Computed values

Formula	Space group	Method	Remark	Average ε$_∞$	Polarization-averaged long-wavelength refractive index
Na2InSbIBr5	No. 1	r2SCAN	-	4.536	2.130
PtPdBa$_2$H$_8$	#12	PBEsol	-	5.287	2.299
LiAgAl2Te4	I-42m	PBEsol	doubtful	7.518	2.742
ordered Mg$_{0.25}$Cd$_{0.75}$Se	#25	PBEsol	doubtful	6.834	2.614